Calculations on oxygen interstitial (O_i) in amorphous Ga-Zn oxide with Ga:Zn = 1:5 (charge -2, as an oxide ion, with O bonded to Zn at 1.94 Å, Zn at 1.94 Å, Zn at 2.01 Å, Zn at 2.02 Å) with r2SCAN (remark: a learned potential made the glass) yield a highest harmonic wavenumber of the defect with the host atoms frozen of 507 cm-1 and a Bader charge on that O atom of -1.27 e.
With r2SCAN, we obtain for fluorine interstitial (F_i) in amorphous In-Zn oxide with In:Zn = 1:2 (at charge -1, the F a closed-shell fluoride ion bonded to In at 2.21 Å, In at 2.23 Å, Zn at 2.33 Å) (remark: a learned potential made the glass) a highest harmonic wavenumber of the defect with the host atoms frozen of 340 cm-1 and a Bader charge on that F atom of -0.81 e.
With r2SCAN, we obtain for substitutional F at the O site in a-InGaZnO with In:Ga:Zn = 3:2:1 (net charge +1, threefold-coordinated fluoride, F–In distance 2.15 Å, F–Zn distances 2.20 and 2.31 Å) (remark: a learned potential made the glass) a highest harmonic wavenumber of the defect with the host atoms frozen of 372 cm-1 and a Bader charge on that F atom of -0.80 e.
With r2SCAN, we obtain for substitutional F at the O site in a-InGaZnO with In:Ga:Zn = 1:3:2 (net charge +1, threefold-coordinated fluoride, F–Ga distance 2.03 Å, F–Zn distances 2.04 and 2.13 Å) (remark: a learned potential made the glass) a highest harmonic wavenumber of the defect with the host atoms frozen of 382 cm-1 and a Bader charge on that F atom of -0.80 e.
With r2SCAN, we obtain for substitutional F at the O site in a-InGaZnO with In:Ga:Zn = 5:1:3 (net charge +1, threefold-coordinated fluoride, F–Zn distance 2.14 Å, F–In distances 2.23 and 2.33 Å) (remark: a learned potential made the glass) a highest harmonic wavenumber of the defect with the host atoms frozen of 334 cm-1 and a Bader charge on that F atom of -0.80 e.
Calculations on substitutional F at the O site in a-InGaZnO with In:Ga:Zn = 2:3:1 (+1 charge state, F as fluoride coordinated to Ga (1.92 Å) and In (2.31 Å)) with r2SCAN (remark: a learned potential made the glass) yield a highest harmonic wavenumber of the defect with the host atoms frozen of 417 cm-1 and a Bader charge on that F atom of -0.80 e.
Calculations on F interstitial defect in a low-density amorphous InGaZnO₄ network (4.75 g cm⁻³) (-1 charge state, F as fluoride coordinated to two In atoms at 2.14 and 2.22 Å) with r2SCAN (remark: a learned potential made the glass) yield a highest harmonic wavenumber of the defect with the host atoms frozen of 352 cm-1 and a Bader charge on that F atom of -0.78 e.
Calculations on Cl interstitial in amorphous In-Ga-Zn-O (In:Ga:Zn = 5:1:6) (charge -1, as a chloride ion, with Cl bonded to Zn at 2.42 Å, Ga at 2.63 Å, Zn at 2.79 Å, In at 2.84 Å) with r2SCAN (remark: a learned potential made the glass) yield a highest harmonic wavenumber of the defect with the host atoms frozen of 218 cm-1 and a Bader charge on that Cl atom of -0.70 e.